Computed values

clean AlN(10-10), C atom (bonded to 2 F and 2 C; one of 4 alike) of intact adsorbed octafluorocyclobutane, θ = 1.08 nm⁻² by r²SCAN ΔSCF on r²SCAN+rVV10 geometries (remark: not checked against measurements) → initial-state part of the C 1s shift (relative to C bonded to 2 F and 2 C in gaseous C4F8) 0.63 eV
a-In–Ga–Zn–O with cation ratio In:Ga:Zn = 1:4:1, Ga atom (neighbours O at 1.83, 1.90, 1.94, 1.99 and 2.05 Å; nearest metal Ga at 2.89 Å; 2.41 Å from the defect) at interstitial H (charge +1; as a hydroxyl; nearest metals Ga at 2.4 Å, Ga at 2.4 Å, Ga at 2.8 Å, Zn at 3.0 Å and Ga at 3.1 Å) by HSE06 ΔSCF on r²SCAN geometries (remark: not checked against measurements; a learned potential made the glass; without the cell's charged background, about 0.2 eV higher per unit of positive charge) → XPS chemical shift ΔEb of the Ga 2p level relative to its mean in the defect-free film 0.20 eV
Cl_i in amorphous InGaZnO4 with a low mass density of 5.53 g/cm³, average over sites by r²SCAN + transition-state theory (remark: a learned potential made the glass; not checked against measurements; a lower hop is often missed; one hop doesn't show how mobile it is) → decimal logarithm of the per-second rate for Cl hopping to another site over the lowest barrier, charge -1, at 100 °C 0.5, decimal logarithm of the per-second rate for Cl hopping to another site over the lowest barrier, charge -1, at 250 °C 4.1, decimal logarithm of the per-second rate for Cl hopping to another site over the lowest barrier, charge -1, at 400 °C 6.2
a-In–Ga–Zn–O with cation ratio In:Ga:Zn = 5:1:6, Zn atom (bonded to 4 O at 1.93 to 1.99 Å), melt-quench model no. 7, without defects by LAK on r²SCAN geometries (remark: such values missed their lab check; a learned potential made the glass) → C_Q(⁶⁷Zn) -19.8 MHz
amorphous In-Ga-Zn oxide (In:Ga:Zn = 2:3:1), Zn atom (with a share of the trapped electrons; neighbours O at 2.04, 2.05 and 2.29 Å; nearest metal Ga at 2.54 Å; 1.56 Å from the defect) at an O vacancy with one H 2.5 Å away (charge -1; as H on metal; the missing O was bonded to 2 Ga and 1 Zn; the metals nearest to the vacant site are Ga at 1.4 Å, Zn at 1.6 Å, Ga at 2.9 Å, Ga at 3.4 Å and Zn at 3.4 Å) by LAK ΔSCF on r²SCAN geometries (remark: not checked against measurements; a learned potential made the glass; metals trap two of the electrons, and in HSE06 such forms are almost never as stable as charge +1; without the cell's charged background, about 0.2 eV higher per unit of positive charge) → XPS chemical shift ΔEb of the Zn 2p level relative to its mean in the defect-free film 0.05 eV
NbSi2 in P6222, No. 180, palladium replacing niobium, chemical-potential range limited by precipitation of the pure elements or by vacancies forming spontaneously, without other compounds as competing phases by r2SCAN (remark: not checked against measurements) → dissolution energy of Pd from bulk Pd (Nb-rich) 2.12 eV, dissolution energy of Pd from bulk Pd (Si-rich) 0.52 eV
HfO2 (amorphous, 6.7 surface F per nm²), surface Hf atom (bonded to 5 O and F, and to Cl of the adsorbate; 3.4 Å below the adsorbate-free surface's top heavy atom) beside intact adsorbed AlCl3, θ = 0.84 nm⁻² by r²SCAN+rVV10 (remark: one small patch, and a learned potential made the glass; the surface is metastable, as it has a lower form) → min. Hf-O bond distance 1.96 Å, longest Hf-O bond distance 2.38 Å, internuclear distance of the hafnium-fluorine bond 2.24 Å, hafnium–chlorine bond distance to the adsorbate 2.78 Å
the gas-phase ligand exchange MoO2(acac)2 + SiH(CH3)3 → MoH(O)2(acac) + Si(CH3)3(OC(CH3)(CHC(CH3)(O))), acac: acetylacetonate by ωB97X-D3(BJ) → entropy change of the reaction at 298 K and 1 bar 44.9 J/(mol K), zero-point energy correction to the reaction enthalpy -2.3 kJ mol⁻¹
the aqueous cleavage of the Si-N bond of Si(OH)3-NHSiH3 (a cluster model of silicon nitride) by H3PO4, no further explicit waters, etchant at 1 mol/L, associative path by DLPNO-CCSD(T)/CBS//B3LYP-D4 plus ωB97M-V/SMD solvation (remark: this method missed its lab check; the change with temperature is unreliable; ωB97M-V's Si-N barriers are far below those from measured etch rates) → log10 of the Eyring rate constant per bond (s⁻¹) at 80 °C and 1 M etchant 6.2, log10 of the Eyring rate constant per bond (s⁻¹) at 160 °C and 1 M etchant 5.7
Al,Nb-codoped polar orthorhombic HfO2 (Pca2₁) with 6.25% Al and 6.25% Nb on the cation sites, (001) epitaxial film, biaxial strain of -2%, alloy modelled by one Hf28Al2Nb2O64 SQS, spatially uniform switching via a tetragonal structure by HSE06 on r²SCAN+rVV10 geometries (remark: the tetragonal structure is distorted) → calculated energy gap (at the transition state) 4.7 eV
amorphous Ga-Zn oxide (Ga:Zn = 1:2), O atom (bonded to 1 Ga and 3 Zn at 1.88 to 2.10 Å), defect-free, quenched sample 7 by LAK on r²SCAN geometries (remark: such values missed their lab check; a learned potential made the glass) → NQCC C_Q for ¹⁷O -2.25 MHz
layered hexagonal GaN co-doped with 8.33 cat% Zn and 8.33 cat% Si, held flat, pinned to the wurtzite polymorph's (0001) surface mesh, biaxial in-plane strain of -2%, cation disorder from a single Ga40Zn4Si4N48 SQS by HSE06 on r²SCAN+rVV10 geometries (remark: not checked against measurements) → relative energy (wurtzite film = 0) 648.6 meV per formula unit
bixbyite In2O3 in Ia-3, No. 206, zirconium–vacancy complex (Zr_In–V_In), charge -1, spin 1/2, on the In site with 6 O at a mean 2.18 Å and the In site with 6 O at a mean 2.19 Å, about C1 symmetry, nucleus: O with 4 In at 2.14 to 2.27 Å, 2.67 Å from the atom with the most spin by r²SCAN on HSE06 geometries (remark: this charge is never the stable one) → eQV_zz/h at the ¹⁷O nucleus 1.72 MHz, net unpaired spin inside the atomic Voronoi polyhedron 0.052 electrons
6-atom zinc nucleus on the clean ZrN(100) surface, most favorable stacked or standing-up configuration by r²SCAN+rVV10 (remark: the program warned about an electronic state) → shortest Zn-Zn internuclear distance in the cluster 2.42 Å, shortest adsorbate–N(surface) distance 2.19 Å, net atomic charge summed over the cluster, Bader method -1.28 e, μ_spin(cluster), Hirshfeld 0.0 μB, cluster/support interaction energy with the isolated cluster kept at its adsorbed geometry (positive for attraction) 5.73 eV
tellurobismuthite (Bi2Te3), phosphorus replacing bismuth, each chemical potential set to the energy per atom of the pure element by r²SCAN+rVV10 with HSE06 band edges (remark: not checked against measurements) → midgap formation energy 1.34 eV, most stable charge state with the Fermi level at midgap 0.00 e
δ-ZnCl2(100), reaction Zn(tfac)* + Cl* + Htfac(g) → Zn(tfac)2* + HCl(g) (tfac = trifluoroacetylacetonate) at a top Zn atom (originally bonded to 4 Cl), 1.82 nm² cell by r²SCAN+rVV10 (remark: not checked against measurements; a state may be metastable) → ΔE of ligand uptake 0.45 eV